O at the asymmetric 35.4° grain boundary (1 -4 1)/(-11 -4 5) (Σ27) in L12 Al3Sc, lowest arrangement found, 1.88 solute atoms per nm² | r²SCAN | shortest O-Al distance: 1.76 Å | mean Voronoi volume of the O solute atoms: 12.4 Å³
IrAl in No. 221, one O atom captured by the Al monovacancy, O next to 4 Al and 1 Ir, one Ir atom moved from its own site to a site of Al | r²SCAN (remark: the real crystal is probably full of vacancies, unlike this ideal one) | shortest O-Al distance: 1.96 Å | shortest O-Ir distance: 2.09 Å | distance of O from the nearest ideal Ir site (a vacated one): 1.18 Å
nickel monoaluminide (NiAl) in No. 221, N-O pair (both atoms off-center substitutionals on Ni sites), CsCl type structure, 108-site supercell, 2.43 Å apart, on lattice sites 2.86 Å apart, sharing 2 host neighbours, N beside 1 Ni and 4 Al, O beside 4 Al | r²SCAN | shortest O-Al distance: 1.88 Å | displacement of O off the lattice site: 1.08 Å
magnesium aluminate (MgAl2O4) in No. 227, (311) surface plane, spinel structure, 14.6 Å slab, relaxed in the 1×1 cell, a cut that shares one atomic plane's atoms between the two sides, with O outermost on both sides, on one of the slab's two faces, for the outermost O atom | r²SCAN (remark: may depend on the slab's thickness) | shortest O-Al distance (the lower of its 2 distinct values): 1.712 Å | shortest O-Al distance (the higher of its 2 distinct values): 1.72 Å
aluminum (Al) in No. 225, Ti_Al + O_i defect complex, 108-site supercell, 3.48 Å apart, sharing 2 host neighbours, O beside 4 Al | r²SCAN | shortest O-Al distance: 1.84 Å